DFT results

1. Y3PdAuAgIn3 in P3, neutral Y vacancy defect, 27-atom supercell: r²SCAN (remark: doubtful) density of states within about 0.4 eV of the Fermi level 0.488 states/eV per atom
2. Ir4Cu3O12 in Im-3, neutral Cu-on-Ir antisite defect, 38-atom supercell: HSE06 (remark: doubtful: the run may have ended in a false, metastable or unconverged electronic or spin state) density of states within about 0.4 eV of the Fermi level 0.393 states/eV per atom
3. Y6Zn5Al in Cmmm: r²SCAN density of states within about 0.4 eV of the Fermi level 0.724 states/eV per atom
4. Ru5Si3 in Pbam, Bi substituting for Ru (next to 8 Ru and 6 Si), 1 in 20: MS-PBEl density of states within about 0.4 eV of the Fermi level 0.553 states/eV per atom
5. ordered ScSe0.25S0.75 in Cmmm, neutral S-on-Se antisite defect, 32-atom supercell: HISS density of states within about 0.4 eV of the Fermi level 0.385 states/eV per atom
6. VZn7 in Fm-3m, Cr substituting for V, 1 in 4: AM05 (remark: doubtful) density of states within about 0.4 eV of the Fermi level 0.397 states/eV per atom, spin polarisation near the Fermi level -0.87 %, net spin moment of the cell 0.800 μB, largest spin moment on one atom 2.282 μB
7. HfMo3Se2Te6 in P3m1, substitutional Br impurity at the Te site (site 6 of 6), 1 of 24 replaced: rVV10 density of states within about 0.4 eV of the Fermi level 0.272 states/eV per atom
8. Mg8Au3Bi2 in Cmmm: PBEsol density of states within about 0.4 eV of the Fermi level 0.280 states/eV per atom
9. BaAg4Sb2 in P42/mnm: PBEsol density of states within about 0.4 eV of the Fermi level 0.255 states/eV per atom, shear modulus (Hill average) 20.20 GPa, Young's modulus (Hill average) 55.12 GPa, elastic constant C11 76.95 GPa, elastic constant C12 62.33 GPa, elastic constant C13 56.06 GPa
10. dicobalt boride in I4/mcm, substitutional In impurity at the Co site, 1 of 16 replaced: PBEsol density of states within about 0.4 eV of the Fermi level 0.979 states/eV per atom, spin polarisation near the Fermi level -42.66 %, net spin moment of the cell 12.32 μB, largest spin moment on one atom 1.282 μB
11. TaW3SSe7 in Pm: rVV10 density of states within about 0.4 eV of the Fermi level 0.306 states/eV per atom
12. Sc3CuZn2CdSi2 in Amm2: PBEsol density of states within about 0.4 eV of the Fermi level 0.341 states/eV per atom, energy of mixing from Sc3CuZn3Si2 and Sc3CuCd3Si2 in the P-62m structure 4.998 meV/atom
13. BaOsBiO6 in P312: OFR2 density of states within about 0.4 eV of the Fermi level 0.363 states/eV per atom, spin polarisation near the Fermi level 52.96 %, largest spin moment on one atom 0.714 μB
14. MgZrCo4 in F-43m: vdW-DF2 density of states within about 0.4 eV of the Fermi level 1.221 states/eV per atom, spin polarisation near the Fermi level -38.91 %, largest spin moment on one atom 0.836 μB
15. Sn8Si7C in P1, substitutional Ga impurity at the Si site (site 7 of 7), 1 of 14 replaced: r2SCAN+SOC density of states within about 0.4 eV of the Fermi level 0.129 states/eV per atom
16. TaCuAl6 in P4/mmm, neutral Cu vacancy defect, 32-atom supercell: r²SCAN density of states within about 0.4 eV of the Fermi level 0.489 states/eV per atom
17. Y2Pt4NiAl3 in P-4m2, neutral Al vacancy defect (8-fold site), 30-atom supercell: HSE06 density of states within about 0.4 eV of the Fermi level 0.400 states/eV per atom
18. Mg4Ga2N in I41/amd, neutral N interstitial, 28-atom supercell: r²SCAN density of states within about 0.4 eV of the Fermi level 0.185 states/eV per atom
19. ZrAu in P4/mmm, Li substituting for Au, 1 in 16: r2SCAN+SOC density of states within about 0.4 eV of the Fermi level 0.956 states/eV per atom
20. rock-salt zirconium(IV) carbide: SG4 density of states within about 0.4 eV of the Fermi level 0.158 states/eV per atom
21. Pd2InO4 in I41/a: PBEsol density of states within about 0.4 eV of the Fermi level 0.357 states/eV per atom
22. YRh3B2 in P6/mmm, substitutional Cl impurity at the B site, 1 of 12 replaced: r2SCAN+SOC density of states within about 0.4 eV of the Fermi level 0.353 states/eV per atom
23. Zr2AuAg in I4/mmm, substitutional Zn impurity at the Ag site, 1 of 8 replaced: r²SCAN density of states within about 0.4 eV of the Fermi level 0.935 states/eV per atom
24. La8Ge3AsTe4 in R-3m: PBEsol density of states within about 0.4 eV of the Fermi level 0.291 states/eV per atom
25. Ni2HfGe2 in I4/mmm, neutral Ni vacancy defect, 25-atom supercell: HSE12s density of states within about 0.4 eV of the Fermi level 0.369 states/eV per atom
26. V4MoAl in P4/mmm, substitutional Tl impurity at the Al site, 1 of 4 replaced: LAK density of states within about 0.4 eV of the Fermi level 0.884 states/eV per atom
27. ordered Ba0.5Sr0.5GaAl in P4mm, substitutional Ge impurity at the Ga site (site 1 of 2), 1 of 8 replaced: MGGAC density of states within about 0.4 eV of the Fermi level 0.283 states/eV per atom
28. AuInBi in C2/m, substitutional Sn impurity at the Bi site, 1 of 8 replaced: r2SCAN-L density of states within about 0.4 eV of the Fermi level 0.387 states/eV per atom
29. Mn4Fe3NiGe4 in Imm2: HSE06 density of states within about 0.4 eV of the Fermi level 0.239 states/eV per atom, spin polarisation near the Fermi level -14.90 %, largest spin moment on one atom 3.712 μB
30. SrCu4As2 in P42/mnm: LDA density of states within about 0.4 eV of the Fermi level 0.262 states/eV per atom
31. Hf3Ti2NbO10 in Cm, neutral Hf vacancy defect (site 1 of 3), 48-atom supercell: PBEsol density of states within about 0.4 eV of the Fermi level 0.353 states/eV per atom, spin polarisation near the Fermi level 48.53 %, net spin moment of the cell 4.937 μB, largest spin moment on one atom 0.574 μB
32. MgCu2O3 in Pmmn, P substituting for Mg, 25% P: HSE06 density of states within about 0.4 eV of the Fermi level 0.309 states/eV per atom